Compound & Space group & Method & Result & measured \\
\hline
CaTiO3 & R-3 & HSE06 hybrid DFT & calculated smallest direct gap 5.48 eV; density 3.74 g/cm3 & CaTiO3 (orthorhombic perovskite, Pnma): smallest direct gap = 3.5 eV (Gamma-Gamma, approximate); CaTiO3 (perovskite, Pnma): density = 4 g/cm³ (approximate) \\
Bi2 O6 Sr1 & P-31m, #162 & HSE06 hybrid DFT & calculated smallest direct gap 2.69 eV & - \\
Cl5 Cs1 Sn2 & Ima2, #46 & HSE06 hybrid DFT & calculated smallest direct gap 4.04 eV; calculated E_gap with SO coupling 3.88 eV & - \\
Be2 F5 Rb1 & C2, #5 & r2SCAN meta-GGA & calculated smallest direct gap 8.10 eV & - \\